DFT results

According to r²SCAN, an O atom (bonded to 3 Ga; to 2 Ga without the defect; 2.34 Å from the defect) at interstitial H (charge -1; as H on metal; nearest metals Ga at 1.6 Å, Ga at 1.6 Å, Ga at 2.5 Å, Ga at 3.1 Å and Ga at 3.3 Å) in amorphous 1:4:1 indium-gallium-zinc oxide (remark: such values missed their lab check; a learned potential made the glass; usually not the lowest form at this charge; includes a lasting rearrangement of the glass) has a quadrupole coupling C_Q of ¹⁷O of 3.98 MHz and a field-gradient asymmetry η of 0.54.
At the LAK on r²SCAN geometries level, an O atom (bonded to 2 Ga and 1 Zn; 3.29 Å from the defect) at an O vacancy with one H 2.4 Å away (charge -1; as H on metal; the missing O was bonded to 2 Ga and 1 Zn; the metals nearest to the vacant site are Ga at 1.5 Å, Zn at 1.7 Å, Ga at 2.1 Å, Ga at 2.6 Å and Ga at 2.9 Å) in amorphous gallium zinc oxide with an atomic Ga:Zn ratio of 5:1 (remark: such values missed their lab check; a learned potential made the glass; metals trap two of the electrons) shows a quadrupole coupling C_Q of ¹⁷O of 5.18 MHz.
At the HSE06 on r²SCAN geometries level, an O atom (bonded to 1 Ga and 2 Zn; 3.09 Å from the defect) at an O vacancy (charge +2; the missing O was bonded to 3 In and 1 Zn; nearest metals In at 2.3 Å, In at 2.3 Å, Zn at 2.5 Å, In at 2.5 Å and Ga at 3.4 Å) in amorphous 3:2:1 indium-gallium-zinc oxide (remark: such values missed their lab check; a learned potential made the glass; includes a lasting rearrangement of the glass) shows a quadrupole coupling C_Q of ¹⁷O of 5.80 MHz.
At the r²SCAN level, an O atom (bonded to 3 Ga; 2.84 Å from the defect) (the lower in coupling of 2 such) at an O vacancy with two H 3.9 and 4.1 Å away (charge 0; as two H on metals; the missing O was bonded to 3 Ga; the metals nearest to the vacant site are Ga at 2.1 Å, Ga at 2.1 Å, Ga at 2.8 Å, Ga at 2.9 Å and Ga at 2.9 Å) in amorphous indium gallium oxide with an atomic In:Ga ratio of 1:5 (remark: such values missed their lab check; a learned potential made the glass; includes a lasting rearrangement of the glass) shows a quadrupole coupling C_Q of ¹⁷O of 4.83 MHz and a field-gradient asymmetry η of 0.20.
At the LAK on r²SCAN geometries level, an O atom (bonded to 3 In and 1 Zn; 2.84 Å from the defect) at interstitial H (charge -1; as H on metal; nearest metals In at 1.9 Å, In at 2.0 Å, Zn at 2.9 Å, In at 3.1 Å and In at 3.1 Å) in amorphous indium zinc oxide with an atomic In:Zn ratio of 2:1 (remark: such values missed their lab check; a learned potential made the glass; usually not the lowest form at this charge) shows a quadrupole coupling C_Q of ¹⁷O of -3.06 MHz.
According to LAK on r²SCAN geometries, an O atom (bonded to 2 Ga and 1 Zn; 3.40 Å from the defect) at interstitial H (charge +1; as a hydroxyl; nearest metals Zn at 2.4 Å, Ga at 2.4 Å, Ga at 2.6 Å, Zn at 2.6 Å and Ga at 2.8 Å) in amorphous gallium zinc oxide with an atomic Ga:Zn ratio of 2:1 (remark: such values missed their lab check; a learned potential made the glass; includes a lasting rearrangement of the glass) has a quadrupole coupling C_Q of ¹⁷O of 4.64 MHz.
At the HSE06 on r²SCAN geometries level, an O atom (bonded to 4 In; 3.49 Å from the defect) at an O vacancy holding two H (charge 0; as two H on metals; the missing O was bonded to 2 In and 1 Ga; nearest metals Ga at 1.9 Å, In at 2.0 Å, In at 2.1 Å, In at 3.4 Å and In at 3.8 Å) in amorphous indium gallium oxide with an atomic In:Ga ratio of 2:1 (remark: such values missed their lab check; a learned potential made the glass; the structure isn't a minimum in HSE06; includes a lasting rearrangement of the glass) shows a quadrupole coupling C_Q of ¹⁷O of 2.34 MHz.
At the LAK on r²SCAN geometries level, an O atom (bonded to 3 Ga; 2.50 Å from the defect) at an O vacancy (charge +2; the missing O was bonded to 1 In and 2 Ga; nearest metals Ga at 1.7 Å, Ga at 2.0 Å, In at 2.5 Å, Ga at 3.0 Å and Ga at 3.0 Å) in amorphous In-Ga oxide (In:Ga = 1:2) (remark: such values missed their lab check; a learned potential made the glass) shows a quadrupole coupling C_Q of ¹⁷O of 5.41 MHz.